DFT results

LaHPo (P-6m2, No. 187), V_Po by r2SCAN with HSE06 band edges (remark: further charges may be stable) => zero-phonon energy for electron capture at a centre of charge +2 1.21 eV, reorganisation energy λ for electron capture by a centre of charge +2 0.22 eV, mean phonon energy ħω for electron capture at q = +2 41 meV, lower-bound estimate of the Huang–Rhys parameter S for electron trapping in charge state +2 5.3, classical barrier for nonradiative electron capture in the +2 charge state 1.14 eV, peak emission energy Eem for electron capture at charge +2 (if radiative) 0.99 eV
SrCaSe2 (P4/nmm), interstitial Se by r2SCAN+rVV10 with HSE06 band edges => zero-phonon energy for electron capture at a centre of charge +1 2.66 eV, reorganisation energy λ for electron capture by a centre of charge +1 0.36 eV, mean phonon energy ħω for electron capture at q = +1 24 meV, lower-bound estimate of the Huang–Rhys parameter S for electron trapping in charge state +1 15.1, classical barrier for nonradiative electron capture in the +1 charge state 3.64 eV, peak emission energy Eem for electron capture at charge +1 (if radiative) 2.29 eV
Cd4OS3 (Pmn21, No. 31), S_Cd, site 2a at 0 0.82 0.45 by r2SCAN with HSE06 band edges => zero-phonon energy for electron capture at a centre of charge +1 0.90 eV, reorganisation energy λ for electron capture by a centre of charge +1 0.70 eV, mean phonon energy ħω for electron capture at q = +1 24 meV, classical barrier for nonradiative electron capture in the +1 charge state 0.01 eV
MgCdSi2As4 (I-4, No. 82), V_Si, site 2d at 0 0.5 0.75 by r2SCAN with HSE06 band edges (remark: further charges may be stable) => zero-phonon energy for electron capture at a centre of charge +1 1.35 eV, reorganisation energy λ for electron capture by a centre of charge +1 0.50 eV, mean phonon energy ħω for electron capture at q = +1 24 meV, lower-bound estimate of the Huang–Rhys parameter S for electron trapping in charge state +1 21.0, classical barrier for nonradiative electron capture in the +1 charge state 0.36 eV, peak emission energy Eem for electron capture at charge +1 (if radiative) 0.85 eV